trigonal intermetallic LiMg₂Ga₃ (space group No. 164) by r²SCAN => solar absorptance of a flat surface 20 %, localised surface plasmon Q factor (−ε1/ε2) for 300 nm light 2.03, optical reflectivity at a wavelength of 300 nm 79 %, visible light transmittance of a film 10 nm thick 16 %, variation of reflectance R with polarisation at 300 nm 12 points